DFT results

crystal; method; remark; result
F4̄3m AgI(100)/F4̄3m CdTe(100), coincidence cell 2; HSE06; not checked against measurements; "valence offset (film less substrate) 0.12 eV; conduction offset (film less substrate) 1.09 eV"
a-SiO₂/largely crystalline HfO₂ with a layer of (P,Pa)O_x, P:Pa = 75:25; r2SCAN; a learned potential made the glass; "threshold shift -0.594 V; added thickness 3.805 Å; energy per cation from its crystalline oxide -0.605 eV"
P2₁3 CoSi(100)/Pa3̄ RuSe₂(100) Schottky contact; r²SCAN+rVV10 with HSE06 band edges; this method failed a lab check: a barrier's change between two metals on one substrate; "electron barrier -0.15 eV; hole barrier 1.38 eV"
P4₂/mmc PtS(100)/P6₃/mmc LaSeF(0001); r²SCAN+rVV10 with HSE06 band edges; -; "valence offset (film less substrate) 0.80 eV; conduction offset (film less substrate) -0.08 eV"
SrₓPb₁₋ₓTiO₃ (x = 0.5)/KNbₓSb₁₋ₓO₃ (x = 0.25) heterojunction, coherently strained to (001)-oriented PbTiO₃; a dielectric-dependent hybrid with spin–orbit coupling; -; "hole barrier from the first layer into the second 1.757 eV; calculated first layer's gap 2.577 eV; calculated second layer's gap 3.473 eV"
GaN/AlₓGa₁₋ₓN (x = 0.5625) heterojunction, coherently strained to (0001)-oriented Al₀.₈₁₂₅Ga₀.₁₈₇₅N; HSE06 with spin–orbit coupling; -; "electron barrier from the first layer into the second 0.681 eV; calculated first layer's gap 3.314 eV; calculated second layer's gap 4.514 eV"
I4̄2d AgAlSe₂(103)/I4̄2d AgInS₂(103), coincidence cell 4; r²SCAN+rVV10 with HSE06 band edges; not checked against measurements; "valence offset (film less substrate) 0.06 eV; conduction offset (film less substrate) 0.92 eV"
F4̄3m CuI(110) covered by Pmmn TaNi₃(010); r²SCAN+rVV10; this method failed a lab check: work of separation; work of separation 1.83 J/m²
P2₁3 RuSi(100)/P2₁/c Ba₃As₁₄(001); r²SCAN+rVV10 with HSE06 band edges; -; "valence offset (film less substrate) 0.91 eV; conduction offset (film less substrate) -0.15 eV"
4H-SiC(0001̄)/TiPdGe interface; r²SCAN with HSE06 band edges; this method failed its lab check; "electron barrier 0.58 eV; hole barrier 2.55 eV"
P6₃/mmc MoTe₂(0001) covered by C2/m Nb₂Se(001); r²SCAN+rVV10; this method failed a lab check: work of separation; work of separation 0.54 J/m²
P21/c Ba3As14(010) on Ia-3 In2O3(110); r²SCAN+rVV10; -; "work of separation 0.80 J/m²; shortest distance across 2.47 Å; interface dipole 0.63 eV"
P6/mmm TaB2(10-11) on P63/mmc NiAs(10-10); r²SCAN+rVV10; -; "work of separation 1.94 J/m²; shortest distance across 2.04 Å; contact potential -0.57 eV"
InP/InAs₁₋ₓPₓ (x = 0.5625) heterojunction, coherently strained to (110)-oriented InP; HSE06 with spin–orbit coupling; -; "electron barrier from the first layer into the second -0.157 eV; hole barrier from the first layer into the second -0.308 eV; calculated first layer's gap 1.384 eV; calculated second layer's gap 0.919 eV"
LaScO3/PbZrO3 on BaSnO3(001); a dielectric-dependent hybrid with spin–orbit coupling; this method failed a lab check: barrier for electrons; electron barrier from the first layer into the second -1.769 eV
Ba₃Ir/a-HfO₂ interface; r²SCAN with HSE06 band edges; "a learned potential made the glass; doubtful"; hole barrier 4.661 eV
Pm-3m LaZn(110) on R-3c LaAlO3(11-20); r²SCAN+rVV10; this method failed a lab check: work of separation; work of separation 2.07 J/m²
TaIr on SiGe(110); r²SCAN with HSE06 band edges; this method failed its lab check; "electron barrier 0.62 eV; hole barrier 0.41 eV"
P4̄m2 CdZnTe₂(001) [zincblende (100)]/Fd3̄m Ge(100); r²SCAN+rVV10 with HSE06 band edges; -; "valence offset (film less substrate) -0.98 eV; conduction offset (film less substrate) -0.12 eV"
P4/mmm MnIr(112)/P2₁/c Sr₂B₂O₅(001) Schottky contact; r²SCAN+rVV10 with HSE06 band edges; this method failed a lab check: a barrier's change between two metals on one substrate; "electron barrier 2.16 eV; hole barrier 4.01 eV"
Fddd RuAl2(101) on Pa-3 SrN2O6(100); r²SCAN+rVV10 with HSE06 band edges; -; "valence offset (film less substrate) 4.81 eV; conduction offset (film less substrate) -0.38 eV"
P6₃/mmc MoS₂(0001)/P6₃/mmc Na₃As(0001); r²SCAN+rVV10 with HSE06 band edges; -; "valence offset (film less substrate) -0.77 eV; conduction offset (film less substrate) -0.04 eV"
Fm3̄m SrO(100) covered by Cc Cu₂SnS₃(010); r²SCAN+rVV10; -; "work of separation 0.86 J/m²; shortest distance across 2.00 Å; interface dipole 1.82 eV"
NbC(110) (rock salt structure) with a Nb(110) overlayer; r²SCAN+rVV10; -; spacing 1.63 Å